Rh2NiMn (P4/mmm)
functional: r2SCAN with spin–orbit coupling
anisotropy constant K: 0.53 MJ/m³
magnetocrystalline energy: 0.17 meV per magnetic atom

GdBi2O4Cl (P4/mmm)
functional: r2SCAN with spin–orbit coupling
gadolinium orbital moment m_orb for S ∥ c: 0.016 μ_B
orbital moment μ_L of Gd with magnetisation parallel to [110]: 0.016 μ_B

AuPt2V (P4/mmm)
functional: r2SCAN
T_CW: -402 K

CdCu2GeSe2S2 (C2), F_S
functional: HSE06
E(+/-) - E_VBM: 0.91 eV
E_CBM - E(+/-): 0.29 eV

SrSnP (P4/nmm), electrons
functional: r2SCAN with spin–orbit coupling
remark: The undoped crystal's own electrons and holes change the coefficient by 10 μV/K or more up to 10²¹ per cm³ at 300 K, up to 10²¹ at 600 K and up to 10²¹ at 900 K, and the second set's often at heavier doping and lower temperature too. Those values hang on the overlap, and on giving electrons and holes the same relaxation time. r2SCAN can close a real gap. HSE06 gives these bands no gap
(PF/τ)_max (300 K): 0.19 ×10¹⁰ W/(m K² s)
(PF/τ)_max (600 K): 1.1 ×10¹⁰ W/(m K² s)
(PF/τ)_max (900 K): 2.8 ×10¹⁰ W/(m K² s)

In2Sr (P63/mmc)
functional: r2SCAN with spin–orbit coupling
remark: The undoped crystal's own electrons and holes change the coefficient by 10 μV/K or more up to 10²⁰ per cm³ at 300 K, up to 10²⁰ at 600 K and up to 10²⁰ at 900 K, and the second set's often at heavier doping and lower temperature too. Those values, of which some even have their sign reversed, hang on the overlap, and on giving electrons and holes the same relaxation time. r2SCAN can close a real gap. HSE06 gives these bands no gap
Seebeck coefficient along c at zero doping and T = 600 K: 2 μV/K
Seebeck coefficient along c at zero doping and T = 900 K: 0 μV/K

RbHg(OCN)3 (Pnma)
functional: r2SCAN
electric field gradient V_zz at Hg: -49.8 ×10²¹ V/m²
asymmetry parameter of the electric field gradient at Hg: 0.29

NiSr2Si (R3m)
functional: r2SCAN+rVV10
plasma energy: 2.53 eV
root mean square (RMS) electron velocity on the Fermi surface: 2.92 ×10⁵ m/s
resistivity–mean free path product (ρλ): 29.7 ×10⁻¹⁶ Ω m²
lowest Drude plasma frequency: 0.75 eV
highest plasma frequency ω_p in any direction: 3.05 eV
product of resistivity and electron mean free path along the most favourable axis: 21.3 ×10⁻¹⁶ Ω m²

C-type Lu2Si2O7, hole carriers
functional: HSE06 with spin–orbit coupling
S at carrier concentration 1e+18 cm⁻³ and T = 600 K: 798 μV/K
S at carrier concentration 1e+19 cm⁻³ and T = 600 K: 600 μV/K
S at carrier concentration 1e+20 cm⁻³ and T = 600 K: 403 μV/K
S at carrier concentration 1e+21 cm⁻³ and T = 600 K: 216 μV/K

Mo2Pd3Pt4 (C2/m)
functional: r2SCAN
electric field gradient V_zz at Mo: -2.96 ×10²¹ V/m²

Cmcm YSi(010) on Cm B4C(010)
functional: r2SCAN+rVV10
dipole-induced potential shift at the interface: -2.21 eV

tilasite (CaMgAsO4F), N_O, site 8f at 0.11 0.22 0.62, in the growth that favours it most
functional: r2SCAN with HSE06 band edges
defect formation energy ΔH_D,q (q = +2, E_F = E_V): -0.08 eV

RhHg2KF8 (P2/m)
functional: r2SCAN
modulus of the mercury nuclear quadrupole coupling e²Qq/h: 137 MHz
highest pure quadrupole resonance frequency of mercury: 78.7 MHz

HoPt (Pnma)
functional: r2SCAN
electric field gradient V_zz at Pt: -17.6 ×10²¹ V/m²
asymmetry parameter of the electric field gradient at Pt: 0.82

ZnPd2Fe (P4/mmm)
functional: r2SCAN with spin–orbit coupling
anisotropy constant K: -0.39 MJ/m³
magnetocrystalline energy: -0.14 meV per magnetic atom

CoAuS2 (R-3m)
functional: r2SCAN
modulus of the gold nuclear quadrupole coupling e²Qq/h: 603 MHz
highest pure quadrupole resonance frequency of gold: 301 MHz